Simulation summary

Within r²SCAN, the (112̄0) surface plane of Ti₆NO₂ [P3̄1m] (7.7 Å slab) is found to have a calculated band gap of 0.00 eV.

Within HSE06, Mg2GeSiN4 [I-4] is found to have a calculated band gap of 4.80 eV.

Within PBEsol, the (111) surface plane of Sc₆Sn₂O [Fm3̄m] (20.5 Å slab) is found to have a calculated band gap of 0.00 eV.

Within HSE03, Nb₂CuAl₃ [P6₃/mmc] is found to have a calculated band gap of 0.00 eV.

Within HSE06, Mg2CdHgZn2Te6 [C2] is found to have a calculated band gap of 1.89 eV.

The (110) surface of Pd8Si2P [C2/m] (11.6 Å film) was studied in HSE06, where its calculated band gap equals 0.00 eV.

Within HSE06, CsThS₂F [P2₁/m] is found to have a calculated band gap of 3.96 eV.

The (110) surface plane of MgHgS₂ [Pmc2₁] (10.6 Å slab) was studied in HSE06, where its calculated band gap equals 2.63 eV.

Ti₂Ir₂SiGe [Pmn2₁] was studied in HSE06, where its calculated band gap equals 0.00 eV.

Mo₄S₃Te₅ [Cm] was studied in r2SCAN+rVV10, where its calculated band gap equals 0.37 eV.

The (101) surface plane of Cs₂PoCl₂Br₄ [I4/mmm] (12.5 Å slab) was studied in HSE06, where its calculated band gap equals 3.68 eV.

The (112̄0) surface plane of V₂CSn MAX phase (7.7 Å slab) was studied in HISS, where its calculated band gap equals 0.00 eV.

Within r²SCAN, TiNb₂ [Cmcm] is found to have a calculated band gap of 0.00 eV.

NbPd6Sb [P4/mmm] was studied in r2SCAN+SOC, where its calculated band gap equals 0.00 eV.

A sheet of WSeTe [Pmmn] (1 layer) was studied in HISS, where its calculated band gap equals 1.70 eV.

Within HSE06, CsCdBiBr₆ [P312] is found to have a calculated band gap of 4.39 eV.